1. ScPtSb(110)/silver indium oxide (01-12), coincidence cell 2: r2SCAN+rVV10 with HSE06 band edges VBO (ScPtSb relative to AgInO2) 1.81 eV, CBO (ScPtSb relative to AgInO2) 0.971 eV
2. barium bismuthate (111) on SrBi2O4(100): r2SCAN+rVV10 separation work 0.573 J/m^2, shortest interatomic distance across the interface 2.70 Å, interface dipole potential step ΔV 0.661 eV
3. calcium(110) on lithium bromide (110), coincidence cell 3: r2SCAN+rVV10 shortest interatomic distance across the interface 3.02 Å, interface dipole potential step ΔV 0.342 eV
4. PtSn(10-10) on Ta3B2(111), coincidence cell 2: r2SCAN+rVV10 separation work 3.11 J/m^2, shortest interatomic distance across the interface 2.23 Å, work function of PtSn minus that of Ta3B2 0.212 eV
5. MnFeAl4 [P4/mmm, #123]: r²SCAN work of adhesion to MgO(001) (r2SCAN) 1.66 J/m^2, Wad/W_coh on MgO(001) (r2SCAN) 0.55
6. K2PtS2(011)/indium phosphide (110): r2SCAN+rVV10 with HSE06 band edges VBO (K2PtS2 relative to InP) 0.666 eV, CBO (K2PtS2 relative to InP) 1.69 eV
7. In(101) on HfO2(−111) (baddeleyite structure): r2SCAN+rVV10 with HSE06 band edges ΦBn 1.56 eV
8. VFeSb(100)/tetragonal zirconia(001): r2SCAN+rVV10 with HSE06 band edges VBO (VFeSb relative to ZrO2) 3.70 eV, CBO (VFeSb relative to ZrO2) -0.548 eV
9. zirconium digermanide on a cadmium sulfide (000-1) substrate: r²SCAN interfacial energy -1.04 J/m^2
10. ZnxMg1−xSe (x = 0.8125)/ZnxMg1−xS (x = 0.25) interface, pseudomorphic on GaAs(001): HSE06+SOC CBO (Zn0.25Mg0.75S relative to Zn0.8125Mg0.1875Se) 0.368 eV, VBO (Zn0.8125Mg0.1875Se relative to Zn0.25Mg0.75S) 1.20 eV, calculated bandgap of Zn0.8125Mg0.1875Se 2.49 eV, calculated bandgap of Zn0.25Mg0.75S 4.06 eV
11. barium zirconate (100) on germanium(100): r2SCAN+rVV10 shortest interatomic distance across the interface 2.02 Å, interface dipole potential step ΔV -4.03 eV
12. magnesium(0001) on Bi4Se3(0001): r2SCAN+rVV10 separation work 0.622 J/m^2, shortest interatomic distance across the interface 2.67 Å, work function of Mg minus that of Bi4Se3 -1.09 eV
13. gold(110) on Sr2GeSe4(010), coincidence cell 2: r2SCAN+rVV10 with HSE06 band edges (remark: this method failed a lab check: a barrier's change between two metals on one substrate) ΦBn 1.31 eV, ΦBp 1.33 eV
14. Pm-3m KMgF3(100) on P4/nmm BaHfN2(001): r2SCAN+rVV10 with HSE06 band edges VBO (KMgF3 relative to BaHfN2) -5.46 eV, CBO (KMgF3 relative to BaHfN2) 2.20 eV
15. trimolybdenum silicide on a SiGe(110) substrate: r²SCAN interfacial energy 1.38 J/m^2
16. digallium pentatelluride (100)/silver gallium selenide (101): r2SCAN+rVV10 with HSE06 band edges VBO (Ga2Te5 relative to AgGaSe2) -0.301 eV, CBO (Ga2Te5 relative to AgGaSe2) -0.195 eV